{"compound": "phenol adsorbed on Ir(111), with a quarter layer of O in fcc hollows (2×2)", "system": "intact molecule, surface coverage 0.98 nm^-2", "method": "r²SCAN+rVV10", "remark": "a bond of the surface opens", "closest bonding distance of adsorbate C to surface Ir [Å]": 2.14, "closest bonding distance of adsorbate C to surface O [Å]": 1.38, "maximum change in C–C bond length upon adsorption [Å]": 0.131, "largest change in C-O bond length on adsorption [Å]": 0.054}
{"compound": "isolated system of one neutral cobalt atom and one neutral lead atom", "system": "ΔE = E_pair − ΣE_atom, lowest electronic state identified", "method": "scalar-relativistic r²SCAN", "remark": "not checked against measurements; r2SCAN's free Co atom has a configuration that isn't the lowest in CCSD(T); lacks spin-orbit coupling, which matters here", "interaction energy at a separation of 1.6 Å [eV]": 12.42, "interaction energy at a separation of 1.8 Å [eV]": 3.347, "interaction energy at a separation of 2 Å [eV]": -0.427, "interaction energy at a separation of 2.2 Å [eV]": -1.857}
{"compound": "MoCp(NO) adsorbed on Mo(110)", "method": "r²SCAN+rVV10//rev-vdW-DF2", "remark": "the same calculation in rev-vdW-DF2 missed its lab check", "formation energy relative to Mo(s), CH4(g), NH3(g), H2O(g) and H2(g) [eV]": 5.57}
{"compound": "α-Al2O3", "space_group": "#167", "system": "aluminum-site gold, q = -2, Au relaxed off-site, no electron–phonon scattering, defect density 1e20 cm⁻³, T = 300 K, relaxation time approximation", "method": "PBEsol (partly with r²SCAN force constants) + T-matrix and Boltzmann transport", "remark": "the same calculation in r2SCAN missed its lab check on dopants that give free carriers; the defect's scattering is probably a little low", "upper cutoff frequency for 50% of the cumulative phonon thermal conductivity [THz]": 5.1, "phonon mean free path at 50% cumulative thermal conductivity [nm]": 30}
{"compound": "one Al atom on free-standing pristine monolayer 1T-PtS2", "method": "RPBE on r²SCAN+rVV10 geometries", "remark": "not checked against measurements; a trap on the path costs more to leave", "trans-sheet penetration energy barrier measured from the as-landed position [eV]": 0.09}
{"compound": "gas-phase reaction [Sc(NH2)3]2 → 2 Sc(NH2)3", "method": "PBE0-D3(BJ)", "remark": "not checked against measurements", "ΔH_diss(298 K) [kJ mol⁻¹]": 249.8, "reaction entropy at a temperature of 298 K and a pressure of 1 bar [J/(mol K)]": 153}
{"compound": "bare Cu(111)", "system": "ordered monolayer of the thiol C7H8S (R-SH → RS* + ½ H2, R = benzyl), 3.64 molecules per nm², 1 per cell", "method": "r²SCAN+rVV10 on rev-vdW-DF2 geometries", "remark": "not checked against measurements", "work function Φ of the uncoated substrate [eV]": 4.95}
{"compound": "non-defective In–O linkage near the a-SiO2/a-InGaZnO4 heterointerface (model 2)", "system": "0.2 Å into the amorphous SiO2 from interface 2, total charge 0, reaction: In-O + H2O → In-OH + H-O", "method": "HISS + transition-state theory with a kT/h prefactor", "remark": "one path at one site in one model; the bonds that change differ from those named; the reactants have a lower arrangement; not checked against measurements", "log10 of the ZPE-corrected forward rate constant in s⁻¹ at 125 °C": 3.5, "log10 of the ZPE-corrected forward rate constant in s⁻¹ at 400 °C": 7.6}
{"compound": "gaseous CuH2⁺", "system": "singlet, rearranged, cation of: copper dihydride", "method": "ωB97X-D3(BJ)", "harmonic wave number ν̃ of vibration 1 of 3 in order of increasing energy [1/cm]": 711, "harmonic wave number ν̃ of vibration 2 of 3 in order of increasing energy [1/cm]": 1075, "harmonic wave number ν̃ of vibration 3 of 3 in order of increasing energy [1/cm]": 3892}
{"compound": "(2×2)-O/Ru(0001) (0.25 ML, hcp hollow)", "system": "C atom (bonded to 2 H and 2 C; 1.5 Å above the adsorbate-free surface's top heavy atom) of intact adsorbed butanal, adsorption density 0.99 nm⁻²", "method": "r²SCAN+rVV10", "min. C-H bond distance [Å]": 1.09, "longest C–H bond length [Å]": 1.14, "d(C–C) [Å]": 1.52}
{"compound": "otherwise hydrogen-terminated Si(110) surface", "system": "band of the bend of SiH bonded to three Si (4 modes per cell) at the reacting site before the step SiH2Cl2(g) → SiH2Cl* + Cl* (at two bonded surface atoms (bare Ge and bare Ge)), cell area 1.3 nm²", "method": "PBEsol", "intensity-weighted mean harmonic frequency [1/cm]": 590}
{"compound": "amorphous oxide of In and Zn in the atomic ratio 5:1", "system": "In atom (with a share of the trapped electrons; neighbours O at 2.11, 2.16, 2.25, 2.34 and 2.62 Å; nearest metal In at 2.98 Å; 2.4 Å from the defect) at an O vacancy (charge 0; the missing O was bonded to 4 In; nearest metals In at 2.0 Å, In at 2.1 Å, In at 2.3 Å, In at 2.4 Å and In at 3.5 Å)", "method": "r2SCAN", "remark": "not checked against measurements; a learned potential made the glass; it may ionize in a larger cell; with the core hole its sign may differ", "initial-state In 1s core-level binding energy shift relative to the In average in the defect-free film [eV]": 0.30, "In 1s binding energy shift in the initial-state approximation, relative to the same atom without the defect [eV]": 0.44}
{"compound": "Rh_2 cluster on α-cristobalite SiO2(101) (2.4 OSiMe3/nm², 2.4 OH/nm²)", "system": "prior to any reaction with the substrate", "method": "r²SCAN+rVV10", "remark": "this method missed its lab check; may include a change of the surface itself; an atom lies within the surface; rests on an intact structure that is metastable against reacting with the surface; the flat form isn't level", "energy of the heaped or upright form less the flat-lying form [eV]": 0.70}
{"compound": "the gas-phase dissociative electron attachment e⁻ + SnCl3(OH) → SnCl2(OH)⁻ + Cl", "method": "PBE0-D3(BJ)//ωB97X-D3(BJ)", "remark": "not checked against measurements", "thermochemical onset at 0 K [eV]": -0.17}
{"compound": "reaction SiHF2(a) → SiHF(a) + F(a) on RhSi(011) in the MnP structure with Si termination (axes b < a < c)", "method": "harmonic transition-state theory on rev-vdW-DF2", "remark": "this method missed its lab check on barriers", "log10 of the rate constant of the forward reaction in s⁻¹ at 200 °C": 10.2, "log10 of the rate constant of the forward reaction in s⁻¹ at 300 °C": 10.6, "log10 of the rate constant of the forward reaction in s⁻¹ at 400 °C": 11.0, "log10 k_b (s⁻¹ per site, unit coverages) at 300 °C": 8.8}
{"compound": "(Ca, Si)-codoped w-AlN with Ca on 8.33% and Si on 8.33% of cation sites", "system": "zero external stress, random alloy modelled by one Al40Ca4Si4N48 SQS", "method": "r²SCAN+rVV10", "ECN of N": 3.7, "mean interatomic distance from N to its bonded neighbors [Å]": 1.883}
{"compound": "beta-Si3N4", "space_group": "#176", "system": "boron at an interstitial site", "method": "HSE06", "remark": "a lower state may be missing; this method missed its lab check", "highest stable charge state [e]": 3, "minimum stable charge state [e]": -3}
{"compound": "ZrClBr → ZrBr + Cl (gas phase)", "method": "r²SCAN-D4//ωB97X-D3(BJ)", "remark": "not checked against measurements; a ground state's spin is unsure", "dissociation energy at 0 K [eV]": 5.28}
{"compound": "AlN", "system": "aluminum-site cadmium, charge -1, atom: Al with 4 N at 1.83 to 1.91 Å, 3.1 Å from the defect", "method": "r2SCAN", "ground-state q_Bader(Al) [e]": 2.40, "defect-induced change in the Bader charge on aluminum [e]": 0.00}
{"compound": "a free-standing (111) film of 2 cation layers cut from polar orthorhombic (Pca21) HfO2", "system": "polar axis c, with 1 × (F⁻ added on the positive face and O replaced by F on the negative face) per 45 Å² cell", "method": "r²SCAN+rVV10", "remark": "not checked against measurements", "average bond length in cation layer 1 from the positive polar surface [Å]": 2.105, "average bond length in cation layer 2 from the positive polar surface [Å]": 2.102}
{"compound": "CF2 on clean Ti(0001)", "system": "intact molecule, surface coverage 0.84 nm^-2", "method": "r²SCAN+rVV10", "remark": "the slab's magnetism is unchecked; the slab's magnetism is probably much exaggerated; at best metastable, as a reacted form is lower in r2SCAN+rVV10", "closest bonding distance of adsorbate C to surface Ti [Å]": 2.08, "closest bonding distance of adsorbate F to surface Ti [Å]": 2.15, "largest change in C-F bond length on adsorption [Å]": 0.152}
{"compound": "dissociation step PF(a) → F(a) + P(a) on CsCl-type RuSi(110) terminated by both Ru and Si", "method": "harmonic transition-state theory on optB88-vdW//rev-vdW-DF2", "remark": "the same calculation in rev-vdW-DF2 missed its lab check on barriers", "log10 of the rate constant of the forward reaction in s⁻¹ at 200 °C": 9.9, "log10 of the rate constant of the forward reaction in s⁻¹ at 300 °C": 10.4, "log10 of the rate constant of the forward reaction in s⁻¹ at 400 °C": 10.8, "log10 k_b (s⁻¹ per site, unit coverages) at 300 °C": 4.6}
{"compound": "H:Si0.5Ge0.5(100)-(2×1) with both atoms of every dimer singly H-terminated", "system": "reacted SOCl2 (split into ClOS (on Si) and Cl (on Ge)), adsorption density 0.82 nm⁻²", "method": "r²SCAN on r²SCAN+rVV10 geometries", "remark": "one random arrangement of the alloy; other products may be lower", "ΔE_vac relative to the adsorbate-free surface [eV]": 0.49}
{"compound": "near-interface O dangling bond bonded to two Hf for a-HfO2 on 1L-WS2", "system": "within non-crystalline HfO2, 1.4 Å from interface no. 2", "method": "TASK", "remark": "one site in one model; one charge is only metastable; the same calculation in HSE06 missed its lab check", "ε(0/-1) − E_VBM (monolayer WS2) [eV]": -0.34}